Calculated properties

wz-Al0.67Sc0.33N with a cation-site B concentration of 16.7%, (0001)-oriented film at -2% biaxial strain, single Al24Sc16B8N48 special quasirandom structure, monodomain / r²SCAN (remark: the same calculation in r2SCAN+rVV10 missed its lab check) / clamped-film piezoelectric coefficient d33,f along the film normal 6.56 pm/V
the gas-phase ion-pair formation e⁻ + IrO(OH)2 → IrO(OH)⁺ + OH⁻ + e⁻ / r²SCAN-D4//ωB97X-D3(BJ) (remark: not checked against measurements) / thermochemical reaction threshold ΔE(0 K) 11.29 eV
gas-phase ion-pair formation e⁻ + Ti(iPr)Cl3 → TiCl3⁻ + iPr⁺ + e⁻ / PBE0-D3(BJ)//ωB97X-D3(BJ) (remark: not checked against measurements) / thermochemical reaction threshold ΔE(0 K) 7.26 eV
germanium (100) surface, initially bare with p(2×2) buckled dimers, with 6.3 × 10¹⁴ H atoms/cm² adsorbed, reaction H(g) → H(surface), in-plane supercell area: 1.28 nm2 / RPBE//r²SCAN+rVV10 (remark: r2SCAN+rVV10 missed its lab check on metals) / ΔE_r averaged over coverage from 0 to this value -2.67 eV
a-In–Ga–Zn–O with cation ratio In:Ga:Zn = 4:2:3, O atom (bonded to 4 In; 3.97 Å from the defect) at an O vacancy holding one H (charge -1; as H on metal; the missing O was bonded to 1 In, 1 Ga and 2 Zn; nearest metals In at 1.4 Å, In at 2.1 Å, In at 2.1 Å, Zn at 3.0 Å and Ga at 3.4 Å) / r²SCAN (remark: not checked against measurements; a learned potential made the glass; metals trap two of the electrons, and in HSE06 such forms are almost never as stable as charge +1; without the cell's charged background, about 0.2 eV higher per unit of positive charge; with the core hole its sign may differ) / initial-state ΔBE(O 1s) vs. the O mean in the defect-free film -0.16 eV / O 1s BE shift (initial state only, same atom, defective minus pristine) -0.15 eV
clean Rh(111), C atom (bonded to N and 2 C, and to Rh of the surface; one of 2 alike) of intact adsorbed benzotriazole, coverage 1.01 × 10¹⁴ cm⁻² / RPBE ΔSCF on r²SCAN+rVV10 geometries (remark: its lab check passed, but had no case like this) / C 1s core-level binding energy relative to E_F (calibrated against one experimental peak) 285.32 eV
nitrided SiO2 film on the Si(001) substrate, Si atom (bonded to 3 O at 1.60 to 1.63 Å and 1 Se at 2.22 Å; bonded to the added Se; 2.2 Å into the amorphous SiO2 from the interface) at an N dangling bond (backed by two Si) with Se in place of the N (charge 0; 2.1 Å into the amorphous SiO2 from the interface) in a stack / HSE06 (remark: one small model of the interface) / Si IAO charge (ground state) 1.57 e
amorphous InGaZnO4 (cooled at 3 K/ps), O atom (neighbours Ga at 2.00 Å (which has 5 O), Zn at 2.00 Å (4 O), Zn at 2.06 Å (4 O), In at 2.36 Å (6 O)), defect-free, quenched sample 3, 1 eV broadening, energy scale calibrated to ZnO's measured peak / r²SCAN with a full core hole (remark: not checked against measurements; a learned potential made the glass) / maximum cross-section σ_max of the 1st of 3 O K-edge absorption peaks 1.28 Mb / oxygen K-edge photoabsorption cross section at peak 2 of 3 0.67 Mb / maximum cross-section of the 3rd of 3 peaks in the O K-edge absorption spectrum 0.65 Mb
the gas-phase dissociation LuOCl⁻ → LuCl + O⁻ / ωB97M-V//ωB97X-D3(BJ) (remark: not checked against measurements) / dissociation energy at 0 K 5.58 eV
gaseous ZrMeF⁺, doublet, cation of: fluoro(methyl)zirconium / ωB97X-D3(BJ) / d(Zr–C) 2.129 Å / d(Zr–F) 1.844 Å / C-Zr-F bond angle 107 °
isolated neutral Ne–Rb atom pair, ΔE = E_pair − ΣE_atom, lowest electronic state identified / scalar-relativistic CCSD(T) (remark: not checked against measurements) / E_int at R = 1.8 Å 3.875 eV / E_int at R = 2 Å 1.804 eV / E_int at R = 2.2 Å 0.846 eV / E_int at R = 2.4 Å 0.412 eV / E_int at R = 2.6 Å 0.218 eV / E_int at R = 2.8 Å 0.129 eV
tetragonal (P42/nmc) Hf0.5Zr0.5O2 with Ca on 3.12% of the cation sites and compensating vacancies on 1.56% of the O sites, clamped to the polar phase's (001) plane at -3% biaxial strain, in its own lowest orientation, one quasi-random Zr16Hf15CaO63 cell / PBEsol (remark: the same calculation in r2SCAN+rVV10 missed its lab check) / relative energy with respect to the ferroelectric Pca2_1 film 3.0 meV per formula unit
ring-opening step cyclo[SiSiSi]* → SiSiSi* on the Mo(321) surface / RPBE//rev-vdW-DF2 (remark: not checked against measurements; an adsorbate's atoms are at most weakly bonded to each other) / ΔE of reaction with adsorbates at infinite separation -1.45 eV
a-In–Ga–Zn–O with cation ratio In:Ga:Zn = 5:1:3, 24 Zn atoms, quenched, defect-free, sample ID 4 / r²SCAN (remark: not checked against measurements; a learned potential made the glass) / mean Zn 1s core-level binding-energy shift in the initial-state approximation for the 21 sites bonded to 4 O, with respect to the mean of all Zn sites 0.04 eV / mean Zn 1s core-level binding-energy shift in the initial-state approximation for the 3 sites bonded to 5 O, with respect to the mean of all Zn sites -0.29 eV
gas-phase reaction HfCp2(OiPr)2 → HfCp2(OiPr) + OiPr / r²SCAN-D4//PBE0-D3(BJ) (remark: not checked against measurements) / reaction enthalpy for bond cleavage at 298 K 407.1 kJ/mol
amorphous SiO2 surface bearing 4.1 OH groups per nm², Mo(CO)6 adsorbed on a full inhibitor layer of bis(dimethylamino)dimethylsilane (bound by SiMe2(NMe2)2 + H* → SiC4H12N* + C2H7N; 2.1 per nm²), 1.45 nm² periodic slab model / optB88-vdW//r²SCAN+rVV10 (remark: not checked against measurements; one patch of a glass that a learned potential made; the slab has a lower form) / molecular adsorption energy (negative if bound) -0.76 eV
4H-CSi in P6_3mc, Va_C–Va_C, both defects at cubic (k) sites of the C sublattice, net magnetic moment 1 μB when the charge is -1 and 0 μB when it is -2 / r²SCAN (remark: such values missed their lab check) / full width at half maximum of the emission band at 0 K for hole capture at charge -2 0.34 eV
reaction Ru(Me-amd)2(CO)2* + O* → Ru(CH3NC(CH2)NCH3)(Me-amd)(CO)2* + OH* on Ru(10-11), Me-amd: N,N'-dimethylacetamidinate / r²SCAN+rVV10//rev-vdW-DF2 (remark: the same calculation in rev-vdW-DF2 missed its lab check; the barrier may be too low, as DFT didn't follow the whole path) / E_a relative to separately adsorbed reactants 1.18 eV
gas-phase dissociative ionization e⁻ + AsH2(OtBu) → AsH2⁺ + OtBu + 2 e⁻ / B2GP-PLYP-D3(BJ)//ωB97X-D3(BJ) (remark: not checked against measurements) / thermochemical reaction threshold ΔE(0 K) 12.20 eV
I elimination from cyclo[C(CH2CH3)(SiI2)CHCHCHCH]* to give cyclo[C(CH2CH3)(SiI)CHCHCHCH]* + I* on the Si-terminated (011) face of IrSi (b < a < c) / RPBE//rev-vdW-DF2 (remark: not checked against measurements) / ΔE of reaction with adsorbates at infinite separation -0.33 eV
the aqueous cleavage of the Si-O bond of Si(CH3)3-OSi(OH)3 (a cluster model of a silylated oxide or low-k film) by water (helped by NH3), 3 further explicit waters, etchant at 1 mol/L, direct path with no adduct / LC-ωPBE-D3(BJ)/SMD//B3LYP-D4 (remark: this method missed its lab check) / overall free-energy barrier ΔG‡ (25 °C, largest climb from the reactants or any earlier minimum) 90.5 kJ/mol / log10 k (Eyring, per bond, k in s⁻¹, 25 °C, 1 M etchant) -3.1
SiC(ads) → C(ads) + Si(ads) on NiAl(110) with Al/Ni termination / optB88-vdW//rev-vdW-DF2 (remark: the same calculation in rev-vdW-DF2 missed its lab check) / activation energy (E_a) relative to the adsorbed reactant state 0.75 eV
CF4(ads) on W(110) / optB88-vdW//rev-vdW-DF2 (remark: the same calculation in rev-vdW-DF2 missed its lab check on binding energies) / harmonic free energy of adsorption at 10 Pa and 200 °C 0.84 eV / harmonic free energy of adsorption at 10 Pa and 300 °C 1.04 eV / harmonic free energy of adsorption at 10 Pa and 400 °C 1.24 eV
Pt(CH2CHCH2)(CH2CHCH)* → Pt(CH2CHCH2)* + CH2CHCH* step on the Si-terminated PtSi(011) surface, indexed with b < a < c / harmonic transition-state theory on r²SCAN+rVV10//rev-vdW-DF2 (remark: the same calculation in rev-vdW-DF2 missed its lab check on barriers; the barrier may be far too high, as the path may not begin at the reactant's lowest pose; DFT didn't follow the whole path) / log10 of the forward rate constant in s⁻¹ at 200 °C 3.2 / log10 of the forward rate constant in s⁻¹ at 300 °C 4.9 / log10 of the forward rate constant in s⁻¹ at 400 °C 6.1 / log10(k_rev/s⁻¹) at 300 °C, per site at unit coverages 1.3
B substituting for Si at the coincidence interface of C54 TiSi2(001) with Si-terminated 3C-SiC(111), 1 solute per 0.59 nm², 3:7 surface-cell coincidence, twist 10.7°, SiC strain 1.6% and 1%, axes set so that a < b < c / RPBE (remark: the same calculation in r2SCAN missed its lab check; an idealized interface, with no sites tried inside the SiC; includes a transfer of charge that parted faces wouldn't have) / effect of solute on work of separation, per solute atom, Rice-Wang (positive = cohesion-enhancing, negative = embrittling), SiC-side fracture surface carrying the solute -0.78 eV
gaseous Ag(NMe2) / PBE0-D3(BJ) / R(Ag-N), central atom-ligand 2.063 Å / central Ag atomic charge from intrinsic atomic orbitals 0.43 e / central-atom Ag charge from Bader charge analysis 0.38 e
a Si dangling bond (backed by two Si and one Ge) near the interface of HfO2/SiO2 on Si0.75Ge0.25(001) strained to Si, 0.4 Å into the Si0.75Ge0.25 from interface 1, the upper (001) face of Si0.75Ge0.25 against SiO2, total charge 0, reaction: Si-H → bare Si + H in a nearby bond / r²SCAN + transition-state theory with a kT/h prefactor (remark: one path at one site in one model; the products have a lower arrangement; the same calculation in HSE06 missed its lab check) / log10(k_rev/s⁻¹) with zero-point energy correction at 125 °C 6.1 / log10(k_rev/s⁻¹) with zero-point energy correction at 400 °C 9.1
the first intermediate in the aqueous cleavage of the Si-O bond of Si(OSiH3)(OH)2-OSiH3 (a cluster model of SiO2) by water (helped by acetic acid), 3 further explicit waters, etchant at 1 mol/L, associative path; at this point: adduct / B3LYP-D4/C-PCM / d(Si–O) for the bond to the leaving group 1.663 Å
O-vacancy defect in a-In-Ga-Zn-O of metal composition In:Ga:Zn = 5:1:6 (atomic), simulation cell of 162 atoms, sample ID 2 / HISS (remark: a learned potential made the glass; not checked against measurements; corrected for the glass's own relaxation) / (+2/0) charge transition level below the conduction band minimum, between the most stable site of each charge state -0.10 eV
NbSi2 in P6_222, (0001)-plane stacking fault, fault vector 1/6[2-1-10] / PBEsol on r²SCAN geometries (remark: the same calculation in r2SCAN missed its lab check) / fault energy per unit area 404 mJ/m²
Ir in Fm-3m, interstitial C at the 1/2⟨110⟩ 60° dislocation, Burgers vector 1/2⟨110⟩, line along ⟨110⟩, glide plane (111), one defect per 8.1 Å of line / PBEsol / nearest-neighbor distance of C in the bulk 2.02 Å / Löwdin charge of C in the bulk -0.69 e
wet-etch step in which aqueous HF2⁻ breaks the Si-H bond of SiGe (modeled as the cluster Si(GeH3)(SiH3)2-H), explicit solvation by 3 extra waters, 1 molar etchant, direct channel, not via an adduct / B3LYP-D4/C-PCM (remark: this method missed its lab check) / ΔG(lower → upper point) at T = 25 °C using the barrier-determining pair from ωB97M-V 94.9 kJ/mol